DFT results

(001) facet of monoclinic-phase HfO$_{2}$, fluorinated to 7.6 bridging F per nm², C atom (in C6H15O3Si; bonded to 3 H and C; one of 3 alike) of reacted Si(OEt)4 (split into C6H15O3Si (on Hf and O) and C2H5O (on Hf)), 0.95 nm⁻² coverage; PBEsol ΔSCF on r2SCAN+rVV10 geometries (remark: its lab check passed, but had no case like this; one of several forms of this termination; the surface is metastable, as it has a lower form; other products may be lower); core-level C 1s binding energy (from the vacuum level of the adsorbate-free surface, calibrated to one measured line) 290.75 eV